Simulation summary

According to PBE, AgCu7O4 (C2/m) (+1.5% biaxial strain in the (001) plane) has a cell volume per atom of 13.9 Å^3/atom.
According to r²SCAN, tetragonal In₃SbP₂ (I4̄m2) (-1.5% biaxial strain in the (110) plane, other dimensions held) has a theoretical energy band gap of 0.44 eV.